Computed values

Formula, Method, Remark, "Energy of a form that breaks surface bonds, relative to the lowest intact form [eV]"
3-atom cobalt cluster supported on α-cristobalite SiO2(101) with Si-H groups at a coverage of 4.9 nm⁻², r2SCAN+rVV10, "this method missed its lab check; reactions weren't searched for, so a lower one may exist", -0.90
4-atom Ti nanocluster on β-Si3N4(10-10) whose surface holds 4.5 NH2 and 4.5 NH per nm², r2SCAN+rVV10, "this method missed its lab check; reactions weren't searched for, so a lower one may exist", -4.07